| crystal | case | method | remark | net Al GPC at 300 °C [atoms/nm²] | net Ni GPC at 300 °C [atoms/nm²] |
|---|---|---|---|---|---|
| three-step thermal ALD cycle (Ni(CH2CHCH2)Cp / AlCl₃ / H₂) depositing NiAl on Al-terminated NiAl(100) | doses: 10 Pa for 2 s then 100 Pa for 10 s then 100 Pa for 10 s, with 5 s purges | a mean-field microkinetic model on r2SCAN+rVV10//rev-vdW-DF2 (worse than guessing on published processes) | this model missed its lab check; growth from the precursor alone may be false; the precursor already loosens a ligand as it lands; the model has no sink for the precursor's carbon, so any that stays limits growth; no growth of NiAl, with solid C favoured; that may be false, as this functional puts deposition too far uphill; not yet steady | 0.018 | 0.013 |